Compound, Space group, System, Theory, Remark, WF [eV]
Mo2Si3C5 (010) surface, Imm2, t_film = 22.9 Å, PBEsol, -, 5.21
Ti2CoGa3, P63/mmc, "(10-10) surface, 8.7 Å film", HISS, doubtful, 4.03
ZrRu2Si2, -, "slab model of the (100) surface, thickness: approx. 8 Å, indexing: ordered cell", r²SCAN, -, 4.77
Ni2AgCu5 (110) surface, Pmm2, t_film = 4.2 Å, PBEsol, -, 5.03
MgIr4, -, "slab model of the (110) surface, approx. thickness: 13 Å, orientation: {210} (parent cubic basis), substitution: Cu for outermost Ir", HSE06, -, 4.97
WMoPt4, P4/mmm, "(110) surface, 7.8 Å film", HISS+SOC, -, 4.98
PdSn (11-20) surface, P63/mmc, t_film = 8.1 Å, r2SCAN+SOC, -, 4.44
Cu2NiO3 (010) surface, Pmmn, t_film = 4.7 Å, HSE06, not the ground state; doubtful, 4.55
WMoGe4, P4/mmm, "(110) surface, 11.7 Å film", r²SCAN, -, 4.29
FeCo4Al5 (110) surface, P4/mmm, t_film = 6.0 Å, r²SCAN, doubtful, 4.81
TiTaW2 (110) surface, F-43m, t_film = 6.7 Å, HSE12s+SOC, -, 4.80
NiAuSn4 (101) surface, P4/mmm, t_film = 3.7 Å, PBEsol, -, 4.27